r2SCAN meta-GGA gives monoclinic Ta10BiSb [C2/m] a mean distance from Bi to its 14 nearest neighbours of 3.106 Å and a mean distance from Sb to its 14 nearest neighbours of 3.098 Å. DFT (PBEsol) gives monoclinic Pd12SnBiAs2 [P2/m] a mean distance from Bi to its 14 nearest neighbours of 2.945 Å and a mean distance from Sn to its 14 nearest neighbours of 2.915 Å.